{"compound": "Hf4FePt", "space_group": "P4/mcc", "system": "neutral O interstitial defect (O_i), cell size N_atoms = 24", "method": "r²SCAN+rVV10", "N(E) within ~0.4 eV of EF [states/eV per atom]": 0.869}
{"compound": "Zr4Zn3Al", "space_group": "P4/mmm", "system": "neutral Al-on-Zn antisite (site 1 of 2), 32-atom cell, from the pure elements", "method": "DFT (PBEsol)", "ΔEf [eV]": -0.36}